Calculated properties

formula  system  functional  interatomic separation r(Ni-Al) for the 3 Al atoms closest to Ni [Å]  Ni–Al bond-stretching force constant (3 nearest Al neighbours) [eV/Å²]  interatomic separation r(Ni-Sb) for the 3 Sb atoms closest to Ni [Å]  Ni–Sb bond-stretching force constant (3 nearest Sb neighbours) [eV/Å²]
zinc-blende AlSb  Ni in an interstitial position, neutral  r2SCAN  2.51  1.4  2.61  2.6